Compound	Symmetry	Method	Result
BaSrCa$_{2}$Au	P4/mmm	r2SCAN	shortest Ca–Au bond length 2.97 Å; shortest Sr–Au bond length 3.09 Å; shortest Ba–Sr bond length 4.20 Å
RbKNiH$_{6}$	P3m1	r2SCAN+rVV10	E$_{f}$ -0.23 eV/atom